## TaIr (Pmma), Pt atom occupying an Ir lattice site (site 2 of 2), 1 in 12
TM results
electronic DOS in a window of about ±0.4 eV centered on the Fermi energy: 0.740 states/eV per atom

## MnFe2PtNi2 (P4mm), (110) surface, 3.7 Å film
DFT-PBEsol results
remark: not the ground state; doubtful
spin polarisation near the Fermi level: -53.00 %

## Ni2AgAl3 (P4/mmm), neutral Ni-on-Ag antisite, 24-atom cell
DFT-PBEsol results
electronic DOS in a window of about ±0.4 eV centered on the Fermi energy: 0.373 states/eV per atom

## HCuTlSeO5 (P2_1/m), Pb atom occupying a Tl lattice site, 1 in 4
DFT (LDA) results
remark: not the ground state
net spin magnetisation per cell: 1 Bohr magnetons
maximum spin magnetic moment on a single atom: 0.212 Bohr magnetons